DFT results

Compound & Space group & System & Method & Remark & Result & measured \\
\hline
Y2RhSn & P21/m & (100) surface, 11.6 Å film & TASK & - & work function 3.44 eV & - \\
Mg$_{2}$InCuAl$_{3}$Ge$_{2}$ & No. 38 & - & r2SCAN+SOC & - & ΔH$_{f}$ -0.08 eV per atom & - \\
MnFe$_{2}$Pt$_{2}$Ni$_{5}$ & No. 99 & Ga-for-Ni substitution (site 5 of 5), doped with 10% gallium & PBEsol+DMFT & - & largest persistent d-electron local moment in the paramagnet 3.272 Bohr magnetons; largest equal-time local magnetic moment of any d shell 3.489 Bohr magnetons & - \\
Mo6PtNi & P4/mmm & neutral Ni vacancy, 32-atom cell & HSE03 & - & near-Fermi-level density of states (DOS, window half-width ≈ 0.4 eV) 0.748 states/eV per atom & - \\
cubic BaF2 & Fm-3m & (110) surface, 10.9 Å film & HISS+SOC & - & theoretical direct band gap 8.115 eV & bulk BaF2 (fluorite, Fm-3m): smallest direct gap = 11.0 eV (single crystal, Γ15-Γ1 interband transition, above exciton peak, reflection spectra) \\
Ca$_{4}$GeTe$_{4}$Se & No. 79 & - & r2SCAN & - & theoretical band gap E$_{g}$ 2.07 eV & - \\
ordered NiGe$_{0.25}$Si$_{0.75}$ & No. 31 & - & r2SCAN & - & near-Fermi-level density of states (DOS, window half-width ≈ 0.4 eV) 0.278 states/eV per atom & - \\
In9Sn2Bi & P4/mmm & neutral Bi-on-Sn antisite, 24-atom cell, from the pure elements & r2SCAN & doubtful: the cells may differ in a second way, such as a distortion that only some of them made, so their differences needn't come from the stated change & ΔE$_{f}$ -0.09 eV & - \\
SrCu2In5 & C2/m & (001) surface, 8.1 Å film & HSE12 & doubtful: it includes the strain energy of another functional's geometry & surface formation energy 0.71 J/m2 & - \\
FeCoAl$_{2}$ & No. 225 & (110)-oriented surface, t$_{film}$ = 4.0 Å & HISS & - & magnetic moment 1.01 μ_B/atom & - \\
Y$_{6}$CoBr$_{10}$ & No. 2 & (010)-oriented surface, t$_{film}$ = 8.0 Å & HISS & - & maximum local spin moment 1.347 Bohr magnetons & - \\
CaPt$_{2}$AlGe & No. 129 & - & mBEEF & doubtful: it includes the strain energy of another functional's geometry & ΔH$_{f}$ -1.05 eV per atom & - \\